compound  space group  system  functional  remark  result
tetragonal WBO4  I41/amd, #141  -  r2SCAN+U  -  bulk modulus 277 GPa
cubic Ba2AlTaO6  Fm-3m, #225  -  r²SCAN  -  bulk modulus 178 GPa
cubic Ca2InGa  Fm-3m, #225  (211) surface  GGA-PBEsol  -  work function 3.23 eV
monoclinic SrFe2O4  P21, #4  temperature: 300  Boltzmann equation in the hybrid HSE06  without scattering by spins  mean lattice thermal conductivity at 300 K by the Boltzmann equation in HSE06 1.64 W/(m K); lattice thermal conductivity in its worst direction at 300 K by the Boltzmann equation in HSE06 1.47 W/(m K); ratio of the best direction's lattice thermal conductivity to the worst's at 300 K by the Boltzmann equation in HSE06 1.26
orthorhombic Ni3Ga2Al  P212121, #19  -  r²SCAN  -  magnetic moment 0.00 μB/atom
tetragonal YRuSi3  I4mm, #107  -  r²SCAN  -  formation energy -0.69 eV/atom
tetragonal Zn3Al2Ge3P8  P-4, #81  -  r²SCAN  -  formation energy -0.40 eV/atom
rhombohedral SrCaO2  R-3m, #166  temperature: 300, grain: 20  Boltzmann equation in PET-MAD, on a structure that the potential relaxed and DFT didn't  -  mean lattice thermal conductivity at 300 K by the Boltzmann equation in a learned potential 8.14 W/(m K); lattice thermal conductivity in its best direction at 300 K by the Boltzmann equation in a learned potential 8.32 W/(m K); lattice thermal conductivity in its worst direction at 300 K by the Boltzmann equation in a learned potential 7.79 W/(m K); ratio of the best direction's lattice thermal conductivity to the worst's at 300 K by the Boltzmann equation in a learned potential 1.07; mean lattice thermal conductivity with one isotope of each element at 300 K by the Boltzmann equation in a learned potential 8.19 W/(m K); mean width of the phonons, as a share of their frequency, at 300 K by the Boltzmann equation in a learned potential 2.58 %